crystal  space group  theory  remark  effective mass of electrons [m₀]
YGaO₃  Pcca  r2SCAN meta-GGA  -  0.39
Ti₂Ge₅C₇  R3m  r2SCAN meta-GGA  -  0.56
ordered Ba₂MgSb₁.₅As₀.₅  Cm  r²SCAN+D4  -  0.39
CaSiO2S  P4mm  LAK  -  0.34
ordered LaOBr₀.₂₅Cl₀.₂₅I₀.₅  I4mm  HISS+SOC  -  0.57
Ba₂SrAs₂  P3̄m1  r2SCAN meta-GGA  -  0.42
Cs2TaNbO6  Amm2  DFT (PBEsol)  -  0.83
AuAlTe2  R-3m  AM05  doubtful  0.28